Simulation summary

monolayer of SnSe isostructural with SnS, ε<sub>xx</sub> = ε<sub>yy</sub> = -4%, geometry optimized from a polar structure by HSE06 on r²SCAN+rVV10 geometries (remark: not checked against measurements) → in-plane 2D electric polarization 247 pC/m, effective charge per metal atom averaged over the polar displacement 5.3 e
single-layer SnS with the SnS structure, ε<sub>xx</sub> = ε<sub>yy</sub> = +1%, geometry optimized from a polar structure by HSE06 on r²SCAN+rVV10 geometries (remark: not checked against measurements) → in-plane 2D electric polarization 348 pC/m, effective charge per metal atom averaged over the polar displacement 4.2 e